{"compound": "Ba1 Mg2 Sr3", "space_group": "P4mm", "method": "r²SCAN", "Ba 5d PDOS at EF (states/eV/Ba atom)": 1.13, "Sr 4d PDOS at EF (states/eV/Sr atom)": 1.01}
{"compound": "Co1 Ga4 Sc1", "space_group": "Cmcm", "method": "r²SCAN", "number of electrons in occupied 3d states per Sc atom": 1.9, "band center ε_3d − EF of occupied Sc states [eV]": -2.14, "number of electrons in occupied 3d states per Co atom": 8.0, "band center ε_3d − EF of occupied Co states [eV]": -1.61, "number of electrons in occupied 4s states per Ga atom": 1.1, "band center ε_4s − EF of occupied Ga states [eV]": -6.61}
{"compound": "Al1 F6 K1 Li1 Rb1", "space_group": "R-3m", "method": "r²SCAN", "Vzz at the Rb nucleus [×10²¹ V/m²]": 1.34, "Rb quadrupolar asymmetry parameter ηQ": 0.00, "absolute value of the nuclear quadrupole coupling constant of rubidium [MHz]": 4.31, "frequency of the uppermost Rb NQR line [MHz]": 2.16, "Vzz at the K nucleus [×10²¹ V/m²]": 0.143, "K quadrupolar asymmetry parameter ηQ": 0.00}
{"compound": "C18H12CuN2O2", "space_group": "P21/c", "method": "r2SCAN+rVV10 shifted to the HSE06 gap", "static index of refraction (electronic only)": 1.99, "high-frequency dielectric constant ε∞": 3.97, "589 nm refractive index": 2.15, "static electronic birefringence": 0.345, "birefringence (λ = 589 nm)": 0.378, "threshold energy for direct absorption of 1 per micrometer [eV]": 2.36}